## otherwise H-covered GaN(0001)-(2×2) N-adatom surface, reaction Cl* + H* → HCl(g) (recombinative desorption) at an adatom and the nearest rest atom (N-H and Ga-Cl), surface supercell of 1.05 nm²
RPBE//r2SCAN+rVV10 results
remark: r2SCAN+rVV10 missed its lab check on barriers; no saddle was found
activation energy Ea: 3.74 eV

## amorphous SiO2 with 4.1 OH per nm², reaction CCTBA → Co2(CO)5(C6H10)* + CO (CCTBA = dicobalt hexacarbonyl tert-butylacetylene), 1.45 nm² cell
rev-vdW-DF2//r2SCAN+rVV10 results
remark: r2SCAN+rVV10 missed its lab check on barriers; a lower path may exist; one patch of a glass that a learned potential made; the saddle may be that of another motion; the slab has a lower form
Ea from the adsorbed state: 1.72 eV
ETS relative to the separated reactants: 0.82 eV

## amorphous InGaZnO4 with 6.9 OH per nm², reaction O-H* + O-AlCl2* → (O)2AlCl* + HCl (later ligand exchange; following O-H* + AlCl3 → O-AlCl2* + HCl; the grafted Al is bonded to one O and one OH of the surface), 1.16 nm² cell
RPBE//r2SCAN+rVV10 results
remark: r2SCAN+rVV10 missed its lab check on barriers; may be largely strain; one patch of a glass that a learned potential made; the products lie above the transition state; the saddle covers only part of the step
activation energy Ea: 1.25 eV

## stepped (0001) surface of 4H-SiC (bilayer step height), all other surface sites capped by H, reaction F* + H* → HF(g) (recombinative desorption) at an atom of a step's edge and a top atom bonded to it (C-F and Si-H), surface supercell of 2.62 nm²
rev-vdW-DF2//r2SCAN+rVV10 results
remark: r2SCAN+rVV10 missed its lab check on barriers
activation energy Ea: 2.99 eV
reverse barrier height with respect to the products in their adsorbed state: 2.20 eV

## amorphous Al₂O₃ with 7.2 OH per 100 Å² of surface, reaction Zr(NMe2)4 → Zr(NMe2)3* + NMe2* (Zr(NMe2)4 = tetrakis(dimethylamido)zirconium), supercell area of 1.11 nm²
HSE06-D3(BJ)//r2SCAN+rVV10 results
remark: r2SCAN+rVV10 missed its lab check on barriers; crowded by its periodic images; includes a surface proton's move; one patch of a glass that a learned potential made; other bonds change too; the saddle may be that of another motion; the slab has a lower form
Ea from the adsorbed state: 1.08 eV

## NH₂/NH-terminated amorphous Si₃N₄ (4.3 NH₂/nm², 4.3 NH/nm²), reaction N-H* + Ru(EtCp)(dmpd) → N-Ru(dmpd)* + EtCpH (Ru(EtCp)(dmpd) = (2,4-dimethylpentadienyl)(ethylcyclopentadienyl)ruthenium) at a full inhibitor layer of acetylacetone (enol) (bound by Hacac + NH2* → C5H7O2* + NH3; 3.4 per nm²), less one molecule per cell,, supercell area of 1.16 nm²
HSE06-D3(BJ)//r2SCAN+rVV10 results
remark: not checked against measurements; a spectator ligand has slipped on or left its metal; crowded by its periodic images; its edge-sharing tetrahedra may be unusually reactive; one patch of a glass that a learned potential made; the slab has a lower form
Ea from the adsorbed state: 3.77 eV

## monoclinic HfO₂(001) with a bridging hydroxyl coverage of 7.6 OH/nm², reaction O-H* + Ti(OiPr)4 → O-Ti(OiPr)3* + iPrOH (first ligand exchange), surface supercell of 1.06 nm²
RPBE//r2SCAN+rVV10 results
remark: r2SCAN+rVV10 missed its lab check on barriers; a lower path may exist; crowded by its periodic images
activation barrier from the adsorbed state: 0.96 eV
ETS relative to separated reactants: 1.79 eV
reverse barrier height with respect to the products in their adsorbed state: 0.69 eV

## pseudomorphic Si₀.₇₅Ge₀.₂₅(001)-2×1 on the Si lattice (−1.0% strain), with co-adsorbed H on sites surrounding the reaction site, reaction B2H6(g) → BH3* + BH3(g) (dissociative adsorption) at the two atoms of one dimer (bare Ge and bare Ge), surface supercell of 2.36 nm²
HSE06-D3(BJ)//r2SCAN+rVV10 with a ωB97M-V cluster correction results
remark: r2SCAN+rVV10 missed its lab check on barriers; one random arrangement of the alloy; the products lie above the transition state; the saddle covers only part of the step
activation barrier from the adsorbed state: 0.61 eV
ETS relative to separated reactants: 0.26 eV
overall barrier height, largest energy difference between any state and a later, higher one, counting desorption: 0.80 eV